Computed values

With DFT-r2SCAN, we obtain for Sr3Pt2Ga9 (Immm) a bare conduction-electron plasma energy E_p of 3.65 eV, a lowest of the three principal unscreened plasma energies of 2.43 eV, a lowest bulk plasmon energy of 13.27 eV, a LSPR quality factor −ε′/ε″ (λ = 633 nm) of 0.19, a solar absorptivity of the opaque material of 39 % and a luminous transmittance T_lum for a 10 nm thin film of 23 %. Calculations on Y4CuSe3 (I4/mmm) with DFT-r2SCAN yield a density of states at the Fermi energy of 0.70 per eV per atom. Calculations on Rh3Zn (C2/m) with DFT-r2SCAN yield an ε_2^inter(3 eV) of 16 and an ε_2^inter(5 eV) of 5.5. With DFT-r2SCAN, we obtain for RhAuZn (P63/mmc) (remark: metallic, and in good metals electrons carry most of the heat) a Pugh's ratio B/G of 4.60, a longitudinal sound velocity v_L of 4.06 km/s, a transverse sound velocity of 1.66 km/s, an average sound velocity of 1.88 km/s, a Θ_D of 228 K and a minimum lattice thermal conductivity κ_min of 0.68 W/m·K. With DFT-r2SCAN, we obtain for Ru4Ir3 (P6_3/m) a wavelength of the reflectance dip of 670 nm and a dip reflectance of 64 %. Calculations on Sc3GaAl (Cmcm) with DFT-r2SCAN yield a ρλ along the worst axis of 29.0 ×10⁻¹⁶ Ω m² and a spin polarization of the current of 27 %. Calculations on gadolinium-155 Mössbauer spectra of CsNa2Gd2(BO3)(PO4)2 (Cmcm) with DFT-r2SCAN yield a Gd isomer shift relative to the SmPd3 source of 0.55 mm/s, an e²qQ for Gd of 2.19 mm/s, an electric field gradient V_zz at Gd of 4.98 ×10²¹ V/m² and an asymmetry parameter η of the Gd EFG tensor of 0.43. With DFT-r2SCAN, we obtain for antimony-121 Mössbauer spectra of swedenborgite NaBe4SbO7 an isomeric shift of Sb referred to InSb of 8.88 mm/s, an e²qQ for Sb of 0.12 mm/s, an electric field gradient V_zz at Sb of -0.29 ×10²¹ V/m² and an asymmetry parameter η of the Sb EFG tensor of 0.00. Calculations on RbClF6 (R-3) with r2SCAN+SOC yield a r2SCAN band gap with spin-orbit coupling of 3.65 eV. Calculations on holmium scandate (Pnma) with DFT-r2SCAN yield an effective mass of electrons of 2.90 m₀. With r2SCAN+U, we obtain for NiAsO2 (R-3m) a n(O 2p) per atom summed over filled states of 5.0 and an occupied O 2p band centre relative to E_F of -4.06 eV. Calculations on Rb3AgMo2O8 (P-3m1) with r2SCAN shifted to the HSE06 gap yield a refractive index in the long-wavelength limit of 1.84, an optical permittivity ε_opt of 3.38, a real part of the complex refractive index at 589 nm of 1.87, a long-wavelength Δn of 0.023, a birefringence at a wavelength of 589 nm of 0.022 and an Abbe no. of 32. Calculations on Ba3NbO6 (P1) with DFT-r2SCAN yield a G of 29.1 GPa, an E-modulus of 78.3 GPa, a Poisson's ratio of 0.34, a mass per unit volume of 5.70 g cm⁻³, a K of 81.6 GPa and a universal anisotropy of 1.4. Calculations on Sr2ZnSbO6 (P2_1/c) with DFT-r2SCAN yield a shortest Sb–O bond length of 1.97 angstrom, a shortest Zn–O bond length of 2.05 angstrom and a shortest Sr–O bond length of 2.55 angstrom. Calculations on Y6AgS4 (Cmcm) with DFT-r2SCAN yield an ε_2^inter(3 eV) of 4.9 and an ε_2^inter(5 eV) of 4.5. With DFT-r2SCAN, we obtain for Zr4Bi2AsP (P-3m1) an ω_p of 2.19 eV, a r.m.s. Fermi speed of 3.73 ×10⁵ m/s, a product of resistivity and mean free path of 43.4 ×10⁻¹⁶ Ω m², a plasma frequency along the direction where it is lowest of 1.86 eV, a maximum plasma frequency of 2.34 eV and a best-axis ρλ of 37.6 ×10⁻¹⁶ Ω m². With DFT-r2SCAN, we obtain for Ti3MoRh2 (P4/mmm) an ω_p of 3.70 eV, a r.m.s. Fermi speed of 3.57 ×10⁵ m/s, a product of resistivity and mean free path of 13.9 ×10⁻¹⁶ Ω m², a plasma frequency along the direction where it is lowest of 3.09 eV, a maximum plasma frequency of 3.97 eV and a best-axis ρλ of 11.9 ×10⁻¹⁶ Ω m². With r2SCAN+rVV10, we obtain for FrAgHfTe3 (P21/m) an average atomic basin volume of francium from Bader analysis of 43.1 Å³, an average atomic basin volume of silver from Bader analysis of 21.4 Å³, an average atomic basin volume of hafnium from Bader analysis of 15.1 Å³ and an average atomic basin volume of tellurium from Bader analysis of 42.0 Å³. With DFT-r2SCAN, we obtain for Ca2Rh3Bi (R-3m) a width of the hyperbolic region of 0.00 eV and a mean imaginary dielectric constant ε₂ due to interband transitions at wavelengths of 800 to 2500 nm of 44. Calculations on Ba2Au5Ga5 (Amm2) with DFT-r2SCAN yield a CIELAB lightness of 82, an a* of -1, a b* (CIELAB color) of 3 and a chroma (C*_ab) of 3. With DFT-r2SCAN, we obtain for PuPd5Al2 (I4/mmm) a mass per unit volume of 10.7 g cm⁻³. With r2SCAN+U, we obtain for NiMnV2O7 (C2) a hole eff. mass (b direction) of 7.2 m₀, a m_h at 6° to the (100) plane normal of 10 m₀ and a hole eff. mass (6° from c) of 50 m₀. With DFT-r2SCAN, we obtain for Y2Pt2Ga (C2/c) a real part of the relative permittivity at 633 nm of -4.9 and an imaginary dielectric function ε_2(633 nm) of 16. Calculations on Ba8Pd2As (P-1) with r2SCAN+rVV10 yield a ρλ along the worst axis of 131 ×10⁻¹⁶ Ω m² and a spin polarization of the current of -8 %.